Computed values

## loss of one H atom from adsorbed CH3CNHC to the Ru(0001) surface, leaving CH3CNC* and H*
RPBE//rev-vdW-DF2 results
remark: not checked against measurements
surface reaction energy ΔE, each adsorbate in its own cell: -0.11 eV

## 4H-silicon carbide, point defect Cu$_{\mathrm{Si}}$, 4H polytype, charge -2, spin 1/2, on the hexagonal site of Si, about Cs symmetry, nucleus: Cu with 4 C at 2.01 to 2.05 Å, part of the defect and with the most spin
PBEsol on HSE06 geometries results
remark: transition-metal guests' couplings missed their lab check; the orbital term is left out, and may be large
dipolar ⁶³Cu hyperfine coupling A$_{dip}$ (A∥ = A$_{iso}$ + 2A_dip): -111 MHz

## the gas-phase dissociative electron attachment e⁻ + BMe2(OMe) → BMe2⁻ + OCH3
B2GP-PLYP-D3(BJ)//ωB97X-D3(BJ) results
remark: not checked against measurements
E$_{th}$ (thermochemical, 0 K): 5.85 eV

## amorphous phase of In-Ga-Zn-O with 1:3:2 cation stoichiometry, O atom (bonded to 1 In, 1 Ga and 1 Zn at 1.82 to 2.12 Å), defect-free quenched configuration #3
r²SCAN results
remark: such values missed their lab check; a learned potential made the glass
NQCC C_Q for ¹⁷O: 5.63 MHz
electric field gradient asymmetry parameter: 0.52

## hydroxylated m-ZrO$_2$($\bar{1}$11) with 4.5 bridging OH/nm², tetrakis(dimethylamido)hafnium adsorbed on a full inhibitor layer of ethanol (bound by EtOH + OH* → C2H5O* + H2O; 4.5 per nm²), 1.33 nm² supercell
ωB97M-V//r2SCAN+rVV10 results
remark: not checked against measurements
E$_{ads}$ of the molecule (negative = bound): -0.74 eV

## low quartz (silica), migration of the aluminum interstitial, path: the lowest for long-range travel along one line, charge +3
GGA-PBEsol results
remark: not checked against measurements
activation barrier for hopping: 0.09 eV

## TiN(100) (clean surface), MoO2Cl2 adsorbed on a full inhibitor layer of butyltrihydroxysilane (bound by Si(nBu)(OH)3 → SiC4H11O3* + ½ H2; 5.6 per nm²), less one molecule per cell,, 1.78 nm² supercell
transition-state theory on r2SCAN+rVV10 results
remark: not checked against measurements; it binds more strongly between the inhibitors; with estimated vibrations
activation energy for molecular desorption from the Arrhenius equation at 400 °C: 1.11 eV
log10 of the prefactor of molecular desorption in s⁻¹ at 400 °C: 19.1
log10[k$_{des}$,mol (s⁻¹)] at 250 °C: 8.4
log10[k$_{des}$,mol (s⁻¹)] at 400 °C: 10.8
log10[k$_{des}$,mol (s⁻¹)] at 550 °C: 12.3

## orthorhombic HfAl (No. 63), off-stoichiometric, +0.2 at.% Hf
RPBE + dilute-defect thermodynamics results
remark: the same calculation in r2SCAN missed its lab check on diffusion in compounds
effective activation energy of Al vacancy diffusion along the c axis at 300 °C (formation + migration): 2.30 eV
effective activation energy of Hf vacancy diffusion along the c axis at 300 °C (formation + migration): 4.92 eV
total effective activation energy Q$_c$ for diffusion parallel to the c axis by the Hf antisite/vacancy defect pair at 300 °C, sum of formation and migration terms: 2.04 eV
effective activation energy of Al interstitial diffusion along the c axis at 300 °C (formation + migration): 4.99 eV
effective activation energy of Hf interstitial diffusion along the c axis at 300 °C (formation + migration): 4.50 eV